Computed values

gaseous BiF3, name: bismuth trifluoride by binary-encounter-Bethe (BEB) theory on Hartree-Fock orbitals with an ωB97M-V threshold (remark: not checked against measurements) -> 200 eV total electron ionisation (EI) cross-section 5.57 Å², 500 eV total electron ionisation (EI) cross-section 3.63 Å², 1000 eV total electron ionisation (EI) cross-section 2.30 Å²
gaseous B(CF3)Cl2, name: dichloro(trifluoromethyl)borane by binary-encounter-Bethe (BEB) theory on Hartree-Fock orbitals with an ωB97M-V threshold (remark: not checked against measurements) -> 200 eV total electron ionisation (EI) cross-section 9.35 Å², 500 eV total electron ionisation (EI) cross-section 5.85 Å², 1000 eV total electron ionisation (EI) cross-section 3.65 Å²
gaseous NbF5(NH3), name: amminepentafluoroniobium by binary-encounter-Bethe (BEB) theory on Hartree-Fock orbitals with an ωB97M-V threshold (remark: not checked against measurements; Hartree-Fock's electronic state may differ from DFT's) -> 200 eV total electron ionisation (EI) cross-section 9.57 Å², 500 eV total electron ionisation (EI) cross-section 6.39 Å², 1000 eV total electron ionisation (EI) cross-section 4.08 Å²
gaseous GeF3(OH), name: trifluoro(hydroxy)germane by binary-encounter-Bethe (BEB) theory on Hartree-Fock orbitals with an ωB97M-V threshold (remark: not checked against measurements) -> 200 eV total electron ionisation (EI) cross-section 6.07 Å², 500 eV total electron ionisation (EI) cross-section 4.02 Å², 1000 eV total electron ionisation (EI) cross-section 2.56 Å²
gaseous C2N2, name: cyanogen by binary-encounter-Bethe (BEB) theory on Hartree-Fock orbitals with an ωB97M-V threshold (remark: not checked against measurements) -> 200 eV total electron ionisation (EI) cross-section 4.60 Å², 500 eV total electron ionisation (EI) cross-section 2.82 Å², 1000 eV total electron ionisation (EI) cross-section 1.74 Å²
gaseous CHF2CN, name: difluoroacetonitrile by binary-encounter-Bethe (BEB) theory on Hartree-Fock orbitals with an ωB97M-V threshold (remark: not checked against measurements) -> 200 eV total electron ionisation (EI) cross-section 5.66 Å², 500 eV total electron ionisation (EI) cross-section 3.65 Å², 1000 eV total electron ionisation (EI) cross-section 2.31 Å²
gaseous CF3COF, name: trifluoroacetyl fluoride by binary-encounter-Bethe (BEB) theory on Hartree-Fock orbitals with an ωB97M-V threshold (remark: not checked against measurements) -> 200 eV total electron ionisation (EI) cross-section 6.94 Å², 500 eV total electron ionisation (EI) cross-section 4.70 Å², 1000 eV total electron ionisation (EI) cross-section 3.02 Å²
gaseous i-C3F7CN, name: heptafluoroisobutyronitrile by binary-encounter-Bethe (BEB) theory on Hartree-Fock orbitals with an ωB97M-V threshold (remark: not checked against measurements) -> 200 eV total electron ionisation (EI) cross-section 11.6 Å², 500 eV total electron ionisation (EI) cross-section 7.79 Å², 1000 eV total electron ionisation (EI) cross-section 5.00 Å²